Calculated properties

Cu3TlS2 [Pbcn] by r²SCAN => K_0 36 GPa